First-principles data

optB88-vdW//rev-vdW-DF2 predicts that the reaction Si3H8* → SiH3SiH2* + SiH3* on Si-terminated PtSi(011) (axes b < a < c) precovered with 3.8 CH2CHCH2 per nm² (1.58 nm² surface supercell) (remark: the same calculation in rev-vdW-DF2 missed its lab check on clean surfaces' barriers; the layer rearranges into a higher form than its reference, and a lower one may exist; a lower path, on which other bonds change too, may exist; the clean surface was searched harder than the layer) has a TS energy shift, covered minus clean surface, gas-referenced of 1.45 eV.
RPBE//rev-vdW-DF2 gives the dissociation of adsorbed AlH(CH₃)₂ into adsorbed Al(CH₃)₂ and H on N(CH₃)₂-precovered Al/Sc-terminated Al₃Sc(111) (4.3 N(CH₃)₂/nm²) (1.16 nm² surface supercell) (remark: it binds differently on the clean surface) a TS energy shift, covered minus clean surface, gas-referenced of 0.89 eV.
RPBE//rev-vdW-DF2 predicts that N₂H₄* → NH₂NH* + H* on Ir(211) at an hfac precoverage of 1.6 nm⁻² (1.82 nm² cell, hfac: hexafluoroacetylacetonate) (remark: the clean surface's cell may differ in width) has a TS energy shift, covered minus clean surface, gas-referenced of -0.42 eV.
RPBE//rev-vdW-DF2 predicts that the reaction Ni(iPr-dad)2* → Ni(CH3CH(CH3)NCHCHNC(CH3)CH3)(iPr-dad)* + H* on Al/Ni-terminated NiAl(110) precovered with 21.9 Ni per nm² (1.64 nm² cell, iPr-dad: 1,4-diisopropyl-1,4-diazabutadiene) (remark: it binds differently on the clean surface) has a TS energy shift, covered minus clean surface, gas-referenced of 0.26 eV.
r²SCAN+rVV10//rev-vdW-DF2 gives the reaction SiHCl3* → SiCl3* + H* on Si-terminated MnP-type RhSi(011) (axes b < a < c) precovered with 10.1 F per nm² (1.58 nm² cell) (remark: the same calculation in rev-vdW-DF2 missed its lab check on clean surfaces' barriers; the layer has a lower arrangement that the search missed; the surface itself rearranges; counts from the reactant's rearranged layer; the top may be too high, as its layer is in a higher form than the reactant's; may include a further rebuilding of the surface; it binds differently on the clean surface) a TS energy shift, covered minus clean surface, gas-referenced of 0.56 eV.
RPBE//rev-vdW-DF2 predicts that the reaction Ru(EtCp)(dmpd)* → Ru(CH3C(CH)CHC(CH2)CH3)(EtCp)* + H* on Ru(0001) precovered with 7.5 CO per nm² (1.59 nm² cell, dmpd: 2,4-dimethylpentadienyl) has a TS energy shift, covered minus clean surface, gas-referenced of 1.07 eV.
r²SCAN+rVV10//rev-vdW-DF2 predicts that CoH(PF₃)₄* → CoH(PF₃)₃* + PF₃* on the (100) face of CoSi, Co/Si-terminated, with 6.4 Cl nm⁻² preadsorbed (1.56 nm² surface supercell) (remark: the same calculation in rev-vdW-DF2 missed its lab check on clean surfaces' barriers; the energy of spin polarization is rev-vdW-DF2's; the slab's lower magnetic state isn't used; the clean surface's value is doubtful) has a TS energy shift, covered minus clean surface, gas-referenced of 1.27 eV.
rev-vdW-DF2 predicts that the surface reaction SiHCl₃* → SiCl₃* + H* over NiSi(111) (Ni/Si termination) at an acac coverage of 1.9 per nm² (1.54 nm² cell, acac: acetylacetonate) (remark: this method missed its lab check on clean surfaces' barriers; the clean surface's cell may differ in width) has a TS energy shift, covered minus clean surface, gas-referenced of 0.05 eV.
r²SCAN+rVV10//rev-vdW-DF2 predicts that the reaction HCOOH* → CHOH* + O* on Mo(110) precovered with 2.3 acac per nm² (1.75 nm² cell, acac: acetylacetonate) (remark: the same calculation in rev-vdW-DF2 missed its lab check on clean surfaces' barriers; the layer has a lower arrangement that the search missed; the clean surface's cell may differ in width) has a TS energy shift, covered minus clean surface, gas-referenced of 0.34 eV.
RPBE//rev-vdW-DF2 gives the reaction Co(acac)2* → Co(acac)* + acac* on Al/Co-terminated CoAl(110) precovered with 5.0 CH3 per nm² (1.6 nm² cell, acac: acetylacetonate) (remark: may include the slab's own magnetism; the layer rearranges into a higher form than its reference, and a lower one may exist; the clean surface was searched harder than the layer; getting through the layer probably has a higher barrier; only an estimate, as no saddle converged; it binds differently on the clean surface) a TS energy shift, covered minus clean surface, gas-referenced of 0.72 eV.
rev-vdW-DF2 predicts that the reaction AlCl3* → AlCl2* + Cl* on Al-terminated θ-CuAl2(001) precovered with 2.2 hfac per nm² (1.83 nm² cell, hfac: hexafluoroacetylacetonate) (remark: this method missed its lab check on clean surfaces' barriers; the surface itself rearranges; counts from the reactant's rearranged layer; the search may have missed a lower arrangement of the layer; the clean surface's cell may differ in width) has a TS energy shift, covered minus clean surface, gas-referenced of 0.73 eV.
r²SCAN+rVV10//rev-vdW-DF2 gives the reaction Rh(EtCp)(cod)* → Rh(cod)* + (EtCp)* on Rh(211) precovered with 7.9 NH per nm² (1.78 nm² cell, cod: 1,5-cyclooctadiene) (remark: the same calculation in rev-vdW-DF2 missed its lab check on clean surfaces' barriers; the clean surface was searched harder than the layer; only an estimate, as no saddle converged; the slab's lower magnetic state isn't used; it binds differently on the clean surface) a TS energy shift, covered minus clean surface, gas-referenced of 2.98 eV.
RPBE//rev-vdW-DF2 gives the reaction SiCl2* → SiCl* + Cl* on Si-terminated Mo3Si(110) precovered with 8.9 C per nm² (1.35 nm² cell) (remark: the saddle has no imaginary mode on a rigid slab; the surface itself rearranges; may include a further rebuilding of the surface) a TS energy shift, covered minus clean surface, gas-referenced of 0.60 eV.
r²SCAN+rVV10//rev-vdW-DF2 predicts that the reaction TiCpCl3* → TiCl3* + (Cp)* on Si-terminated C54-TiSi2(111) precovered with 17.6 Ti per nm² (1.36 nm² surface supercell) (remark: the same calculation in rev-vdW-DF2 missed its lab check on clean surfaces' barriers; may include the slab's own magnetism; DFT didn't follow the whole path; it binds differently on the clean surface) has a TS energy shift, covered minus clean surface, gas-referenced of -4.43 eV.
RPBE//rev-vdW-DF2 gives the reaction SiH3N(CH3)2* → N(CH3)2* + SiH3* on Si-terminated CoSi2(111) precovered with 5.4 Co per nm² (1.12 nm² cell) (remark: it binds differently on the clean surface; the clean surface's value is doubtful) a TS energy shift, covered minus clean surface, gas-referenced of -1.11 eV.
optB88-vdW//rev-vdW-DF2 predicts that the surface reaction SiH₃CH₃_ad → SiH₂CH₃_ad + H_ad on Si-terminated MoSi₂(112) (tetragonal phase) in the presence of 6.5 coadsorbed Br per nm² (1.24 nm² surface supercell) (remark: the same calculation in rev-vdW-DF2 missed its lab check on clean surfaces' barriers; the layer has a lower arrangement that the search missed; the surface itself rearranges; the layer rearranges into a higher form than its reference, and a lower one may exist; it binds differently on the clean surface) has a TS energy shift, covered minus clean surface, gas-referenced of 0.83 eV.
RPBE//rev-vdW-DF2 gives the reaction Ru(tmm)(CO)3* → Ru(CO)3* + tmm* on Al-terminated RuAl(100) precovered with 16.1 H per nm² (1.61 nm² cell, tmm: trimethylenemethane) (remark: DFT didn't follow the whole path; the clean surface's value is doubtful; it binds differently on the clean surface) a TS energy shift, covered minus clean surface, gas-referenced of -0.27 eV.
r²SCAN+rVV10//rev-vdW-DF2 predicts that the reaction SiH2Cl2* → SiH2Cl* + Cl* on Si-terminated IrSi(011) (axes b < a < c) precovered with 8.9 Cl per nm² (1.57 nm² cell) (remark: the same calculation in rev-vdW-DF2 missed its lab check on clean surfaces' barriers; the layer rearranges into a higher form than its reference, and a lower one may exist; the clean surface's value is doubtful) has a TS energy shift, covered minus clean surface, gas-referenced of 0.86 eV.
optB88-vdW//rev-vdW-DF2 predicts that the surface reaction SiH₄_ad → SiH₃_ad + H_ad on Si-terminated WSi₂(112) (tetragonal phase) in the presence of 18.5 coadsorbed W per nm² (1.24 nm² surface supercell) (remark: the same calculation in rev-vdW-DF2 missed its lab check on clean surfaces' barriers; the surface itself rearranges; the layer rearranges into a higher form than its reference, and a lower one may exist; the layer is metastable; only an estimate, as no saddle converged; it binds differently on the clean surface) has a TS energy shift, covered minus clean surface, gas-referenced of -2.54 eV.
optB88-vdW//rev-vdW-DF2 predicts that AlCl₃(ads) → AlCl₂(ads) + Cl(ads) on Al₃Ta(110) (Al termination, F precoverage 15.1 nm⁻²) (1.4 nm² surface supercell) (remark: the same calculation in rev-vdW-DF2 missed its lab check on clean surfaces' barriers; the surface itself rearranges; counts from the reactant's rearranged layer; the search may have missed a lower arrangement of the layer; may include a further rebuilding of the surface; it binds differently on the clean surface) has a TS energy shift, covered minus clean surface, gas-referenced of 0.28 eV.
RPBE//rev-vdW-DF2 gives the reaction Si₂H₆* + Cl* -> SiH₃SiH₂* + HCl* on silicon-terminated NiSi₂(111) precovered with 8.7 Cl/nm² (1.15 nm² surface supercell) (remark: the barrier may be too high, as the path starts above the reactants' lowest state; the surface itself rearranges; the layer rearranges into a higher form than its reference, and a lower one may exist; a lower path, on which other bonds change too, may exist) a TS energy shift, covered minus clean surface, gas-referenced of 3.81 eV.
optB88-vdW//rev-vdW-DF2 gives dissociation of adsorbed Si₂Cl₆ into adsorbed SiCl₂SiCl₃ and adsorbed Cl on Ni-terminated δ-Ni₂Si(100), axes ordered b < a < c, at a CO precoverage of 3.8 nm⁻² (1.05 nm² surface supercell) (remark: the same calculation in rev-vdW-DF2 missed its lab check on clean surfaces' barriers; the layer rearranges into a higher form than its reference, and a lower one may exist; DFT didn't follow the whole path; it binds differently on the clean surface; the clean surface's value is doubtful) a TS energy shift, covered minus clean surface, gas-referenced of 0.44 eV.